Calculated properties

monoclinic AgCuGeSeTe2 (space group P21) by r2SCAN -> formation energy -0.13 eV per atom
hexagonal vanadium nitride (V3N) (space group P6322) by RPA@r2SCAN -> formation energy -0.68 eV per atom
orthorhombic intermetallic Pd6In3Tl2Ga (space group Cmmm) by r2SCAN -> formation energy -0.40 eV per atom
SnSi5As8 (space group Pm) by PBEsol -> formation energy 0.14 eV per atom
trigonal barium strontium indium oxide (BaSrIn4O8) (space group P-31m) by HSE06 -> formation energy -1.83 eV per atom
orthorhombic Pb4SrSe2S3 (space group Immm) by vdW-DF2 -> formation energy -1.03 eV per atom
orthorhombic Hg2AuBSe2S2 (space group Pmn21) by r2SCAN -> formation energy -0.18 eV per atom
Ba2CdB2O6 (space group C2/m) by HSE06 -> formation energy -2.55 eV per atom
cubic intermetallic TiRhCuPb (space group F-43m) by r2SCAN -> formation energy -0.20 eV per atom
monoclinic HgZn2CdSe3Te (space group Cm) by WC -> formation energy -0.40 eV per atom
rhombohedral Hg4BeS3Te2 (space group R3m) by AM05 (remark: doubtful: it includes the strain energy of another functional's geometry) -> formation energy -0.10 eV per atom
TaW4 (space group I4/mmm) by vdW-DF-cx (remark: doubtful: it includes the strain energy of another functional's geometry) -> formation energy -0.08 eV per atom